First-principles data

La$_2$RhSn$_4$ (010) surface (Amm2), 11.5 Å thick layer
functional: optB88-vdW
remark: doubtful: the cell's symmetry or starting geometry may have kept it from a lower structure
vacuum work function: 3.85 eV

FePt$_2$, thin (10$\bar{1}$0)-oriented layer, ~15 Å thick, outermost Fe replaced by Mn
functional: GGA-PBEsol
vacuum work function: 4.51 eV

Y$_3$ScAg$_2$ (101) surface (P4/mmm), 10.2 Å thick layer
functional: GGA-PBEsol
vacuum work function: 3.47 eV

TaWMo$_2$ (010) surface (Immm), 4.5 Å thick layer
functional: r²SCAN
vacuum work function: 4.57 eV

MgAuIn (F-43m), (110) surface, 9.1 Å film
functional: HSE06
vacuum work function: 4.09 eV

ZrIrCoZn (110) surface (F$\bar{4}$3m), 8.7 Å thick layer
functional: HISS+SOC
vacuum work function: 4.06 eV

LaSc2Al2 (P4/mbm), (100) surface, 8.5 Å film
functional: HSE06
vacuum work function: 4.00 eV

tantalum ditelluride (TaTe$_2$) (R3m), 2D form, 1-layer
functional: rVV10
vacuum work function: 5.02 eV